{"formula": "molybdenum", "sg": "#229", "case": "kink in a step parallel to the [11̄1] direction on the (110) facet, Mo atom with coordination number 9 (cutoff 3.25 Å) on the unreconstructed (13 11 4̄) vicinal surface, kink spacing 9.0 Å, terrace width 9.2 Å", "xc": "DFT-PBEsol", "atomic shift from the bulk-truncated position perpendicular to the vicinal plane (positive toward the vacuum) [Å]": -0.17, "average bond length change relative to bulk [%]": -1.9, "occupied d-band center relative to the Fermi level [eV]": -2.33}
{"formula": "*COOH → *CO₂ + *H on the Co/Si-terminated CoSi₂(110) facet", "xc": "optB88-vdW//rev-vdW-DF2", "remark": "not checked against measurements", "reaction energy for separately adsorbed reactants and products [eV]": -0.03}
{"formula": "clean TiN(100) vs. a-SiO₂ with 4.1 OH/nm²", "case": "initial uptake of MoOCl4 after the inhibitor butylphosphonic acid (100 Pa; a full layer wherever it stays), precursor partial pressure 10 Pa", "xc": "transition-state theory on optB88-vdW//r2SCAN+rVV10 (no better than guessing on published processes)", "remark": "r2SCAN+rVV10 missed its lab check on sticking probabilities; first steps on ideal surfaces, not a film's selectivity; one patch of a glass that a learned potential made; the slab has a lower form; this approach missed its lab check on selectivity; uptake on SiO2 is rough; uptake on TiN(100) is rough", "log10 of the uptake rate on TiN(100) over that on SiO₂ at 250 °C": -48.7, "log10 of the uptake rate on TiN(100) over that on SiO₂ at 400 °C": -38.3, "log10 of the uptake rate on TiN(100) over that on SiO₂ at 550 °C": -31.6}
{"formula": "H₂S adsorbed on GaAs(100)-(2×2), ending in As dimers with one H each", "case": "0.78 intact molecules per nm²", "xc": "r2SCAN+rVV10", "substrate deformation energy E_def,sub [eV]": 0.01, "distortion energy of the adsorbate, E_dist,ads [eV]": 0.00, "adsorbate-surface interaction energy E_int at the adsorbed geometry [eV]": -0.32, "adsorption energy contribution from nonlocal vdW correlation [eV]": -0.15, "ΔZPVE upon adsorption [eV]": 0.03, "largest harmonic wavenumber of the adsorbed species [cm-1]": 2697}
{"formula": "tantalum mononitride", "sg": "#225", "case": "N lattice sites left vacant at random, 6% of N sites, equivalent to 2.9 per 100 total lattice sites, no thermal vibrations, isotropic average", "xc": "LDA + Kubo-Greenwood on PBEsol geometries", "remark": "not checked against measurements; may be somewhat high, as the method gives the perfect crystal a resistivity too; the perfect host distorts too; part may come from the host's own distortion", "ρ0 [uOhm cm]": 57.2, "residual electrical resistivity normalized by defect concentration [μΩ cm per % of sites]": 20}
{"formula": "Pd2Si", "sg": "P-62m", "case": "r2SCAN structure", "xc": "LAK + Boltzmann transport with a constant mean free path", "remark": "not checked against measurements", "transverse orbital magnetoresistance Δρ/ρ at Bλ = 100 T nm (averaged over three axes) [%]": 1.9, "transverse orbital magnetoresistance Δρ/ρ at Bλ = 1000 T nm (averaged over three axes) [%]": 50, "three-axis-averaged longitudinal orbital magnetoresistance at Bλ = 100 T·nm [%]": 0.54, "three-axis-averaged longitudinal orbital magnetoresistance at Bλ = 1000 T·nm [%]": 12}
{"formula": "gas-phase dissociative electron attachment e⁻ + EtC≡CEt → CH3CH2CCCH2 + CH3⁻", "case": "parent molecule: 3-hexyne", "xc": "B2GP-PLYP-D3(BJ)//ωB97X-D3(BJ)", "remark": "not checked against measurements", "thermodynamic threshold (T = 0 K) [eV]": 3.26}
{"formula": "a-InGaZnO (In:Ga:Zn = 5:1:3)", "case": "O atom (bonded to 2 In and 1 Ga; 2.76 Å from the defect) at an O vacancy holding one H (charge +1; as H on metal; the missing O was bonded to 1 Ga and 2 Zn; nearest metals Ga at 1.9 Å, Zn at 2.0 Å, Zn at 2.3 Å, In at 3.0 Å and Ga at 3.4 Å)", "xc": "HSE06 on r2SCAN geometries", "remark": "such values missed their lab check; a learned potential made the glass", "¹⁷O quadrupole coupling constant (C_Q) [MHz]": 5.07}
{"formula": "Si–H oxidation reaction between SiF₃-H and H₂O₂ in water", "case": "stepwise oxidative pathway, 1 M etchant, 3 added explicit waters", "xc": "ωB97M-V/SMD//B3LYP-D4", "remark": "this method missed its lab check; no saddle was found, so a constrained structure stands in for it; in ωB97M-V/SMD it lies below a neighboring minimum, so is no barrier from that side", "Gibbs energy of activation for TS1 measured from the separated reactants (Si-O formation and H transfer, 25 °C) [kJ mol⁻¹]": 24.8}
{"formula": "Ru-site La in the Ru(0001)/a-SiO₂/Ru(0001) junction enriched in O by 1.1 atoms/nm²", "case": "1.2 Å from the outermost atomic plane of the electrode at interface 1, coordinated by 1 O and 9 Ru, 10.5×10¹³ cm⁻²", "xc": "DFT-PBEsol", "remark": "one site in one model; the defect moves or rebonds away from this site", "QTAIM atomic charge of La [e]": 1.52}
{"formula": "diffusion of the Si self-interstitial along the metastable form of the coincidence interface of Si-terminated NiSi2(111) with N-terminated TiN(111)", "case": "periodic interface cell with 7:12 surface cells, 10.9° between the lattices, TiN strain -2.8% × -2.8%", "xc": "DFT-PBEsol", "remark": "the same calculation in r2SCAN missed its lab check; an idealized interface; a path might leave an antisite behind; the clean interface may be only metastable", "migration energy barrier in the [1̄01] direction [eV]": 1.38, "migration energy barrier in the [12̄1] direction [eV]": 1.38}
{"formula": "Y(EtCp)3 adsorbed on α-cristobalite SiO2(101) with 4.9 single silanols per nm²", "case": "coverage 0.61 per nm², intact", "xc": "r2SCAN+rVV10", "substrate deformation energy E_def,sub [eV]": 0.34, "distortion energy of the adsorbate, E_dist,ads [eV]": 0.37, "adsorbate-surface interaction energy E_int at the adsorbed geometry [eV]": -2.05, "adsorption energy contribution from nonlocal vdW correlation [eV]": -0.68}
{"formula": "gas-phase reaction SiH2Br2 + NH3 → SiHBr2(NH2) + H2", "xc": "ωB97M-V//PBE0-D3(BJ)", "reaction enthalpy at 298 K [kJ mol⁻¹]": -56.8, "Gibbs free energy of reaction at 298 K and 1 bar [kJ mol⁻¹]": -52, "Gibbs free energy of reaction at 500 K and 1 bar [kJ mol⁻¹]": -50, "Gibbs free energy of reaction at 700 K and 1 bar [kJ mol⁻¹]": -49}
{"formula": "HNEtMe adsorbed on Ir(111), with a quarter layer of O in fcc hollows (2×2)", "case": "0.98 intact molecules per nm²", "xc": "rev-vdW-DF2", "remark": "not checked against measurements", "adsorption energy (negative if bound) [eV]": -1.60}
{"formula": "substrate-free HfO₂ film with a thickness of 6 cation layers, cut parallel to the (010) plane of the polar Pca21 crystal", "case": "polar along c, each face carrying 2 NH in place of 2 O per 26 Å²", "xc": "HSE06 on r2SCAN+rVV10 geometries", "remark": "not checked against measurements; sensitive to the arrangement of H; the k-mesh can miss a band edge", "electron affinity E_vac − EC (bulk EC, avg. of both faces) [eV]": 0.45}
{"formula": "fcc Al(100) with a thin TiN capping layer generated by melt-quench", "case": "layer atom density 44 per nm², sample mean (N = 2), simulation cell area 128 Å²", "xc": "DFT-r2SCAN", "remark": "a learned potential made the layer", "mean Al–N bond distance across the interface between added atoms and substrate [Å]": 1.94, "mean Al–Ti bond distance across the interface between added atoms and substrate [Å]": 2.88}
{"formula": "gaseous Ga(CH2tBu)Cl2", "case": "name: dichloro(neopentyl)gallium", "xc": "ωB97X-D3(BJ)", "center–ligand internuclear distance R(Ga–C) [Å]": 1.948, "center–ligand internuclear distance R(Ga–Cl) [Å]": 2.138, "smallest carbon–gallium–chlorine angle [°]": 119, "maximum C-Ga-Cl angle [°]": 129, "∠Cl–Ga–Cl [°]": 112}
{"formula": "Al(CH₃)₂* dissociation into Al(CH₃)* and CH₃* on Ru(101̄1)", "xc": "harmonic transition-state theory on optB88-vdW//rev-vdW-DF2", "remark": "the same calculation in rev-vdW-DF2 missed its lab check on barriers", "log10 of the forward rate coefficient in s⁻¹ at 200 °C": 12.4, "log10 of the forward rate coefficient in s⁻¹ at 300 °C": 12.5, "log10 of the forward rate coefficient in s⁻¹ at 400 °C": 12.5, "log10(k_rev/s⁻¹) at 300 °C, per site at unit coverages": 5.7}
{"formula": "amorphous SiO2 on β-Ga2O3(010)", "case": "Ga atom (bonded to 6 O at 1.93 to 2.18 Å; 5.4 Å into the β-Ga2O3 from the interface) in a stack", "xc": "PBEsol ΔSCF on HSE06 geometries", "remark": "atoms' shifts narrowly missed their lab check; one small model of the interface", "Ga 2p photoemission peak shift on the binding-energy scale, measured from the mean position inside the β-Ga₂O₃ [eV]": 0.09, "initial-state part of the Ga 2p shift (relative to the mean line inside the β-Ga2O3) [eV]": -0.04, "final-state (screening) part of the Ga 2p shift (relative to the mean line inside the β-Ga2O3) [eV]": 0.13}
{"formula": "the gas-phase ion-pair formation e⁻ + BOCl → BO⁺ + Cl⁻ + e⁻", "xc": "r2SCAN-D4//ωB97X-D3(BJ)", "remark": "not checked against measurements", "thermodynamic threshold (T = 0 K) [eV]": 14.79}
{"formula": "disilicon dinitride oxide", "sg": "#36", "case": "pair made of the H interstitial and a N monovacancy, charge -1, spin 1/2, about C1 symmetry, nucleus: Si with 1 H at 1.54 Å, 1 O at 1.66 Å and 2 N at 1.78 to 1.81 Å, with the most spin", "xc": "PBEsol on HSE06 geometries", "remark": "this charge is never the stable one", "Voronoi spin population of the atom [electrons]": 0.233}
{"formula": "surface reaction SiCl₃CH₃(a) → SiCl₂CH₃(a) + Cl(a) on the Si termination of TiSi(210) (unit cell axes b < c < a)", "xc": "r2SCAN+rVV10//rev-vdW-DF2", "remark": "not checked against measurements", "reaction energy for separately adsorbed reactants and products [eV]": -1.27}
{"formula": "Ti(N(CH3)2)Cp(NH) adsorbed on N/Ti-terminated TiN(100)", "xc": "rev-vdW-DF2", "remark": "this method missed its lab check", "energy of formation from Ti(s), CH₄(g), NH₃(g) and H₂(g) [eV]": 3.53}
{"formula": "fourth intermediate in the aqueous cleavage of the Si-N bond of Si(NH2)2F-NH2 (a cluster model of silicon nitride) by H3PO4", "case": "3 further explicit waters, etchant at 1 mol/L, associative path; at this point: adduct", "xc": "B3LYP-D4/C-PCM", "Si–N(leaving group) distance [Å]": 1.909}